Computed values

SCAN+rVV10 predicts that K$_2$Rb$_2$CdP$_2$ (#160) has a m$_e$* of 0.28 m0.